We ran DFT-r2SCAN on CoTcF₆ (R3̄, rhombohedral) and found that its total magnetic moment per atom is 0.00 Bohr magnetons per atom.
We ran DFT-r2SCAN on LiSrGaAs2 (P2/m) and found that its total magnetic moment per atom is 0.00 Bohr magnetons per atom.
We ran DFT-r2SCAN on FeCo₂RhIr₄ (I4/mmm, tetragonal) and found that its total magnetic moment per atom is 0.00 Bohr magnetons per atom.
When Ca(O₂)₂ (I4/mcm, tetragonal) is calculated with DFT-r2SCAN, the total magnetic moment per atom is 0.00 Bohr magnetons per atom.
We ran DFT-HSE06 on beta-HgB₄O₇ and found that its total magnetic moment per atom is 0.00 Bohr magnetons per atom.
When CaLa₂Os (Pnma, orthorhombic) is calculated with DFT-r2SCAN, the total magnetic moment per atom is 0.00 Bohr magnetons per atom.
When FeNiGa₂ (Fm3̄m, cubic) is calculated with DFT-r2SCAN, the total magnetic moment per atom is 0.00 Bohr magnetons per atom.
We ran r²SCAN+rVV10 on Ca3CrS4 (Cmce) and found that its total magnetic moment per atom is 0.50 Bohr magnetons per atom.
When In4P2S3 (Imm2) is calculated with DFT-r2SCAN, the total magnetic moment per atom is 0.00 Bohr magnetons per atom.
When Li₄NF (P4/nbm, tetragonal) is calculated with DFT-HSE06, the total magnetic moment per atom is 0.00 Bohr magnetons per atom.
When BaPb₄WO₈ (P4̄n2, tetragonal) is calculated with DFT-r2SCAN, the total magnetic moment per atom is 0.00 Bohr magnetons per atom.
When Zr₃O₄SeS (P4mm, tetragonal) is calculated with r²SCAN+D4, the total magnetic moment per atom is 0.00 Bohr magnetons per atom.
We ran DFT-r2SCAN on MnVMoO6 (P1) and found that its total magnetic moment per atom is 0.00 Bohr magnetons per atom.
When KF₂ (I4/mmm, tetragonal) is calculated with DFT-r2SCAN (remark: the magnetic order is undecided), the total magnetic moment per atom is 0.33 Bohr magnetons per atom.
When Ti₂MnSi₂ (P4/mbm, tetragonal) is calculated with DFT-PBE, the total magnetic moment per atom is 0.27 Bohr magnetons per atom.
When CsNiMoCl₆ (P6̄m2, hexagonal) is calculated with r²SCAN+U+rVV10, the total magnetic moment per atom is 0.00 Bohr magnetons per atom.